HSE06+D3(BJ) gives C4H16Cl4FeN2 [P21/c] (at 2 GPa) a largest on-site spin moment of 3.586 μB. DFT-HSE06 predicts that Li2HgSiSSe3 [P1] (P1 order with 50% unlike pairs) has an energy measured from that of the Cm ordering with an unlike-pair fraction of 67% of 8.298 meV/atom. HSE06+D3 predicts that TiZr3SSe7 [P3m1] has an atomic volume of 24.7 Å3/atom. PET-OMat-S (machine-learned potential) gives LaMnAl4 [Pmma] an incompressibility of 76 GPa. DFT-PBEsol predicts that FeCo6Pt7 [C2/m] (+1% biaxial strain parallel to (001)) has a calculated band gap E_g of 0.00 eV. DFT-r2SCAN predicts that stumpflite (PtSb) has an incompressibility of 138 GPa. PET-MAD-S 1.6 (machine-learned potential) gives Sn2GeTe3 [Immm] a heat of formation of -0.18 eV per atom. DFT-PBEsol gives barium tetragermanate (BaGe4O9) [P321] (+1.6% biaxial strain parallel to (11-20)) a ΔE vs. the undeformed cell of 3.342 meV/atom and an avg. in-plane stress (+ = tension) of 2.521 GPa.